DFT results

- oxygen vacancy in TiN(001)/a-HfO$_{2}$/TiN(001) stack with 5.2 extra O atoms per nm², in amorphous HfO$_{2}$, 5.6 Å from the outermost electrode layer at interface 2, site with 3 Hf nearest neighbours, areal density 8.6×10¹³ cm⁻²: HSE06 hybrid DFT (remark: one site in one model; the defect moves or rebonds away from this site; includes another atom's leaving its site; includes a wider rearrangement of the stack; not checked against measurements) ΔE$_{f}$ at the gate-electrode Fermi level, O$_{2}$ molecules as reference 1.92 eV, electrode scavenging energy for this O, substituting an interior N that is pushed to or towards the interface, negative if favorable 2.59 eV, E(O moved to nearer interface) − E(O at this site) 0.43 eV